rev-vdW-DF2//r2SCAN+rVV10 predicts that the reaction O-[C3H9Si]* + InMe3 → O-InMe2* + [C3H9Si]Me (InMe3 = trimethylindium) at a full inhibitor layer of (dimethylamino)trimethylsilane (bound by SiMe3(NMe2) + H* → SiC3H9* + C2H7N; 2.5 per nm²) on amorphous HfO2 surface with an OH density of 6.7 nm⁻² (lateral cell area: 1.19 nm²) (remark: not checked against measurements; one patch of a glass that a learned potential made) has an energy of the adsorbed products relative to the separated reactants of -0.85 eV and a reaction energy to the fully separated products, referenced to the separated reactants of -0.36 eV. optB88-vdW//r2SCAN+rVV10 gives the reaction [C6H5N]H* + Hf(NMe2)4 → [C6H5N]Hf(NMe2)3* + HNMe2 (Hf(NMe2)4 = tetrakis(dimethylamido)hafnium) at a full inhibitor layer of aniline (bound by aniline → C6H6N* + H*; 1.4 per nm²) on dried amorphous SiO2, with strained, exposed Si and 1.4 free OH per nm² (1.45 nm² cell) (remark: not checked against measurements; a higher saddle may lie on the way; an unconfirmed saddle; one patch of a glass that a learned potential made; the slab has a lower form) an energy of the transition state with respect to the separated reactants of -0.62 eV and an activation energy Ea referenced to the adsorbed state of 1.46 eV. transition-state theory on optB88-vdW//r2SCAN+rVV10 predicts that the reaction [C6H6N]* + ZrCl4 → Cl* + [C6H6N]ZrCl3 at a full inhibitor layer of aniline (bound by aniline → C6H6N* + ½ H2; 4.5 per nm²) on bare TiN(100) (1.78 nm² cell, gas at 10 Pa) (remark: not checked against measurements; from a constrained structure, not a true saddle; the constraint may raise the top; with estimated vibrations) has an Arrhenius activation energy for reaction from the adsorbed state (250 °C) of 1.66 eV, a log10 k_fwd (k_fwd in s⁻¹, adsorbed reactant) at 250 °C of -2.9 and a log10 of the reaction probability per impingement at T = 250 °C of -17.3. optB88-vdW//r2SCAN+rVV10 predicts that the reaction Mo(NMe2)4 → Mo(NMe2)3* + NMe2* (Mo(NMe2)4 = tetrakis(dimethylamido)molybdenum) at a full inhibitor layer of aniline (bound by aniline → C6H6N* + ½ H2; 2.7 per nm²), less one molecule per cell, on W(110) (clean surface) (lateral cell area: 1.48 nm²) (remark: not checked against measurements; a higher saddle may lie on the way) has an energy of the transition state with respect to the separated reactants of 0.54 eV and a shift of the transition-state energy by the inhibitor, inhibited less uninhibited surface, each at its best site of 4.71 eV.